compound; symmetry; functional; result
La3Ga5O12; Ia-3d; DFT-HSE06; "calculated Eg (direct) 4.77 eV; calculated E_gap with SO coupling 4.77 eV"
MnVO3-II; -; r2SCAN+U; "44 component of the elastic stiffness tensor in Voigt notation 87.4 GPa; 55 component of the elastic stiffness tensor in Voigt notation 111 GPa; 66 component of the elastic stiffness tensor in Voigt notation 82.3 GPa"